formula	space group	system	method	remark	result
A15 V3Pt	-	Nb substitutional on vanadium, 1-in-24 replacement	r²SCAN	-	ΔE_sub 0.3 eV
Sr2UAg2S5	C2/m, monoclinic	-	MACE-MPA-0 (machine-learned potential)	-	atomic volume 24 A^3/atom
VRuIrGa	F-43m	(110) surface, 6.4 Å film	vdW-DF-cx	-	mean density of states in a window of roughly ±0.2 eV centred on EF 0.600 states/eV per atom; largest single-site spin moment (m_max) 0.001 μB
ZrNb5N6	R32	neutral N vacancy, 48-atom cell, from the pure elements	PBEsol	-	ΔEf 3.0 eV
Sc2SbSe	P-6m2, hexagonal	Sn substitutional on Sb, 1-in-12 replacement	TASK	-	mean density of states in a window of roughly ±0.4 eV centred on EF 0.411 states/eV per atom
KNaPdS2 (010)	Cmc2_1, orthorhombic	22.0 Å thick layer	r²SCAN-L	doubtful: it includes the strain energy of another functional's geometry	specific surface energy 0.6 J/m2
Zr2AgAl2 (100)	P4/mbm, tetragonal	16.6 Å thick layer	HISS	doubtful: it includes the strain energy of another functional's geometry	specific surface energy 2.0 J/m2
BaRh2Ge2 (101)	I4/mmm, tetragonal	11.8 Å thick layer	r²SCAN+SOC	-	specific surface energy 1.3 J/m2
CoNi4Cu5 (100)	C2/m, monoclinic	6.2 Å thick layer	WC	-	net magnetic moment μ 0.4 μB per atom
Ga3AlPAs3	Pmm2, orthorhombic	Sn substitutional on Ga (next to 3 As and 1 P), 1-in-12 replacement	HSE06	doubtful: it includes the strain energy of another functional's geometry	ΔE_sub 2.0 eV
CoPt2Pd	R-3m, rhombohedral	-	EAM (force field)	-	elastic stiffness c44 57.89 GPa; Poisson's ratio from the Hill-averaged bulk and shear moduli 0.379; longitudinal wave velocity of the polycrystalline aggregate 4.538 km s⁻¹; speed of sound (shear waves, polycrystal) 2.004 km s⁻¹; θD^el 280.5 K
CoTcCl6	P-31m, trigonal	neutral H at an interstitial site, 24 atoms per supercell	HSE06	doubtful	calculated widest DOS gap near the Fermi level EF 1.210 eV; calculated energy separation between the highest filled and lowest empty states 1.210 eV; net μ_spin per cell 1 μB
MnBiSe2Br	Pnma	-	r²SCAN+rVV10	not the ground state; doubtful: it includes the strain energy of another functional's geometry	formation enthalpy -0.8 eV per atom
CaLaCo4	F-43m	neutral La vacancy, 24-atom cell	PBEsol	-	mean density of states in a window of roughly ±0.4 eV centred on EF 1.392 states/eV per atom; spin polarisation of the electronic states near the Fermi level -59.45 %; net μ_spin per cell 16.46 μB; largest single-site spin moment (m_max) 1.374 μB
Cu6Zn	R-3, rhombohedral	Hg substitutional on Zn, 1-in-4 replacement	r²SCAN	-	ΔE_sub 1.0 eV
ScZrCu4Ga2 (11-20)	P-6m2, hexagonal	10.4 Å thick layer	HSE06	doubtful: it includes the strain energy of another functional's geometry	specific surface energy 1.8 J/m2
Ru2PtGa3	-	(010)-oriented film, around 13 Å thick, {110} surface in the parent cubic setting	HSE06	-	calculated band gap 0.0 eV
TiCu2Al	Fm-3m	W substituting for Cu, 1 in 16	LDA	-	mean density of states in a window of roughly ±0.4 eV centred on EF 0.461 states/eV per atom
PdZn5 (010)	Cmmm, orthorhombic	5.8 Å thick layer	HSE06	doubtful	mean density of states in a window of roughly ±0.2 eV centred on EF 0.319 states/eV per atom
Rb2NaP	P63/mmc	(10-10) surface, 13.7 Å film	sX-LDA	-	IP 2.5 eV
K2NaBP2	C2/m	-	HSE06	-	calculated band gap 2.6 eV
Ca2AlSi	Amm2, orthorhombic	-	HISS	-	calculated band gap 0.0 eV
InAl3As4	P3m1	(11-20) surface, 8.2 Å film	HSE06	-	average nearest-neighbour interatomic distance 2.449 angstrom; slab thickness between the outermost nuclei 7.007 angstrom; minimum distance between any two atoms 2.398 angstrom
Co2NiPt3Si6	Pm, monoclinic	-	PBEsol	-	atomic volume 13 A^3/atom
BaV3O8	P21/m	-	HISS	-	calculated energy separation between the highest filled and lowest empty states 3.921 eV; largest single-site spin moment (m_max) 0.785 μB
Au5Ag4In2	Pbam	neutral Au vacancy (next to 8 Ag and 4 Au), 44-atom cell	LDA	-	mean density of states in a window of roughly ±0.4 eV centred on EF 0.290 states/eV per atom
NiCu2Al2 (010)	Cm, monoclinic	5.3 Å thick layer	WC	doubtful	mean density of states in a window of roughly ±0.2 eV centred on EF 0.373 states/eV per atom
IrCu3Al6	P3m1	(11-20) surface, 4.1 Å film	HSE06	-	mean density of states in a window of roughly ±0.2 eV centred on EF 0.378 states/eV per atom
β-cuprous aluminum chloride	-	Br substitutional on Cl (site 1 of 4), 1-in-16 replacement	r²SCAN	-	a-axis lattice constant 12.86 angstrom; b-axis lattice constant 7.672 angstrom; length of lattice vector c 6.122 angstrom; average of the 2 shortest interatomic distances from the doping site 2.366 angstrom; ΔV/V (per-atom volumes) 2.148 %
HfZrVSe6	R3	-	rVV10	-	mean density of states in a window of roughly ±0.4 eV centred on EF 0.473 states/eV per atom; spin polarisation of the electronic states near the Fermi level 71.65 %; largest single-site spin moment (m_max) 1.333 μB
Y3AsS2 (100)	Immm, orthorhombic	5.9 Å thick layer	HSEsol	-	vacuum work function 2.8 eV
GaAl6As7	I-4m2, tetragonal	neutral missing As atom (site 4 of 4), 28-site supercell, all Δμ = 0 relative to the elemental phases	r²SCAN	-	ΔEf 4.3 eV